Calculated properties

compound, symmetry, system, method, remark, result
gaseous [LiI]2, -, name: lithium iodide dimer, binary-encounter-Bethe (BEB) theory on G0W0 levels//ωB97X-D3(BJ), not checked against measurements, electron energy at the ionization cross section maximum 48 eV
dissociation of adsorbed Rh(CH2CHCH2)3 into adsorbed Rh(CH2CHCH2)2(CH2CHCH) and H on NH-precovered Rh(211) (7.9 NH per nm²), -, lateral cell area: 1.78 nm², optB88-vdW//rev-vdW-DF2, "the same calculation in rev-vdW-DF2 missed its lab check on clean surfaces' barriers; an adsorbed state may be short-lived; the layer rearranges into a higher form than its reference, and a lower one may exist; the barrier may be too low, as DFT didn't follow the whole path", activation energy from the adsorbed reactant 1.28 eV
monoclinic Ga2O3, -, "substitutional Sb impurity at the Ga site, Ga site with 6 O ligands, mean bond length 2.00 Å, net spin moment 1 μB when the charge is +1 and 0 μB when it is 0", HISS, "one charge is never the lowest (negative U); from an extrapolated curve; such barriers missed their lab check, and real ones can be far lower", classical barrier for electron capture at charge state +1 (configuration-coordinate diagram) 0.00 eV
reaction 4 Al(CH3CH(CH2)CH3)3(g) + TiCpCl3(g) → TiAl(s) + 3 AlCl(g) + 12 CH3C(CH2)CH3(g) + 5/3 CH3CCH(g) + 31/6 H2(g), -, -, r2SCAN+rVV10//rev-vdW-DF2, "this method missed its lab check, putting depositions too far uphill", ΔE_rxn (electronic) 18.01 eV; reaction Gibbs energy at 200 °C with all gaseous species at partial pressures of 1 bar 3.93 eV; reaction Gibbs energy at 300 °C with all gaseous species at partial pressures of 1 bar 1.38 eV; reaction Gibbs energy at 400 °C with all gaseous species at partial pressures of 1 bar -1.17 eV
anatase-phase TiO2 in which 1 Al and 1 V replace Ti atoms in a cell of 16 formula units, -, "lowest-energy arrangement found, stress-free, space group Pm, axes of the ideal anatase cell with a ≤ b, single domain at 0 K, clamped strain", PBEsol, "the same calculation in r2SCAN+rVV10 missed its lab check; the cell is polar, so this may be a frozen ferroelectric's response", smallest eigenvalue of the static dielectric tensor 30.9; intermediate principal static dielectric constant 53.2; largest principal zero-frequency dielectric constant 68.4
monoclinic HfO2, #14, "pair made of a substitutional Sc impurity at the Hf site and a substitutional Nb impurity at the Hf site, most favourable atomic arrangement for each defect charge", DD-r2SCAN, not checked against measurements, "lowest eigenvalue of the elastic dipole tensor in charge state 0 (positive for lattice expansion) -7.0 eV; P2 (q = 0), elastic dipole tensor eigenvalue with P1 ≤ P2 ≤ P3 (positive for expansion) -4.4 eV; maximum eigenvalue of the elastic dipole tensor Pij for q = 0 (positive = expansive) -3.5 eV"
amorphous In-Ga-Zn oxide (In:Ga:Zn = 2:1:3), -, "Ga atom (bonded to 4 O; 3.46 Å from the defect) at interstitial H (charge -1; as a hydroxyl; nearest metals Zn at 2.3 Å, Zn at 2.3 Å, Zn at 2.5 Å, Zn at 2.6 Å and Zn at 2.8 Å)", r²SCAN, "such values missed their lab check; a learned potential made the glass; metals trap two of the electrons, and in HSE06 such forms are almost never as stable as charge +1; includes a lasting rearrangement of the glass", ⁷¹Ga quadrupole coupling C_Q (eQV_zz/h) 7.3 MHz; asymmetry parameter of the nuclear quadrupole interaction 0.59
H3O⁺-mediated hydrolysis of the Si–O bond of Si(OH)2F-OH in water, -, "3 additional explicit water molecules, 1 M etchant, associative mechanism", ωB97M-V/C-PCM//B3LYP-D4, "this method missed its lab check; the change with temperature is unreliable; probably too high, as the hydronium must stay beside the bond", decadic logarithm of the Eyring–Polanyi rate per bond in s⁻¹ at 80 °C with etchant at 1 mol dm⁻³ 0.0; decadic logarithm of the Eyring–Polanyi rate per bond in s⁻¹ at 160 °C with etchant at 1 mol dm⁻³ 0.4
hexagonal Al3Ir, #194, "freestanding [0001]-oriented nanowire, 0.98 nm in diameter,, 38-atom Al28Ir10 repeat unit", r²SCAN, -, "proportion of bulk bonds up to 3.06 Å long missing from the unrelaxed as-cut structure 25 %; proportion of under-coordinated atoms in the unrelaxed, as-cut geometry 74 %"
a-Ga-Zn-O (cation ratio Ga:Zn = 2:1), -, "Ga atom (bonded to 4 O; 2.62 Å from the defect) at interstitial H (charge +1; as a hydroxyl; nearest metals Ga at 2.4 Å, Ga at 2.5 Å, Zn at 2.5 Å, Ga at 2.6 Å and Ga at 3.4 Å)", LAK on r2SCAN geometries, such values missed their lab check; a learned potential made the glass; includes a lasting rearrangement of the glass, ⁷¹Ga quadrupole coupling C_Q (eQV_zz/h) -19.3 MHz
bare Ru(0001), -, "C atom (bonded to H, 2 C and Hf; C-C 1.43 to 1.46 Å, C-Hf 2.38 Å) of intact adsorbed Hf(MeCp)2Me(OMe), coverage 0.63 per nm²", RPBE ΔSCF on r2SCAN+rVV10 geometries, "not checked against measurements; partly dissociated, with a bond stretched by over 18%; at best metastable, as a reacted form is lower", "core-level C 1s binding-energy shift (relative to C bonded to H, 2 C and Hf in gaseous Hf(MeCp)2Me(OMe), a mean over 4 such atoms, after adding the adsorbate-free surface's work function) -0.94 eV"
aluminum interstitial in amorphous SrTiO3, -, "charge: +3, configurational average over supercells", RPA on r2SCAN's orbitals, not checked against measurements; a learned potential made the glass; a lower path may be missing; from 1 of 2 cells, barrier change versus r2SCAN for 10 Å migration from the most stable site 0.08 eV